DFT results

Formula, Space group, System, Method, Remark, Result
trigonal In3Al3Sb2As4, "P3m1, no. 156", at 1 gigapascals, PET-OMAD-S+D3(BJ) (machine-learned potential), -, lowest optical phonon at the zone centre (negative if imaginary) 27.23 cm⁻¹
rhombohedral Sc2SiTe, "R3m, no. 160", at the lattice parameters of Sc2GeTe, MS0, -, density of states within about 0.2 eV of the Fermi level 0.195 states/eV per atom; mean Fermi velocity 4.288 10⁵ m/s
cubic Sc5AgS8, "F-43m, no. 216", -, PET-MAD-S 1.6 (machine-learned potential), -, lowest optical phonon at the zone centre (negative if imaginary) 78.39 cm⁻¹
rhombohedral GeSi8C, "R3m, no. 160", at 16 gigapascals, HSE06, -, density of states within about 0.2 eV of the Fermi level 0.046 states/eV per atom
orthorhombic Ga3BP3Sb, "Amm2, no. 38", -, HSE06, -, highest zone-centre vibration of the computed cell 627.3 cm⁻¹
NaYRuH6, F-43m, -0.8% biaxial strain in the (111) plane, PBEsol, -, lowest optical phonon at the zone centre (negative if imaginary) 173.8 cm⁻¹; mean electronic relative permittivity 5.560; long-wavelength refractive index (mean over directions) 2.358; birefringence (extraordinary less ordinary index) -0.003
RhSbO4, Cmmm, -, LDA, -, density of states within about 0.2 eV of the Fermi level 0.147 states/eV per atom
hexagonal Nb4Cu3, "P6/mmm, no. 191", -, PET-MAD-S 1.6 (machine-learned potential), -, lowest optical phonon at the zone centre (negative if imaginary) 108.7 cm⁻¹
rhombohedral Ti3Te4, "R-3m, no. 166", -, HSE06, -, largest spin moment on one atom 1.555 μB
tetragonal ordered Sr0.5Ca0.5Ag, "P4/mmm, no. 123", -, MS-B86bl, -, formation energy -0.26 eV per atom
trigonal BaLa2Se3, "P-3m1, no. 164", "+2.4% shear, axes [11-20] and [0001]", r2SCAN, without LO-TO splitting, highest zone-center phonon frequency 184 cm⁻¹
rhombohedral Nb2Cr3Mo, "R-3m, no. 166", "under biaxial strain of +1% in the (0001) plane, other dimensions fixed", HSE06, -, calculated band gap 0.00 eV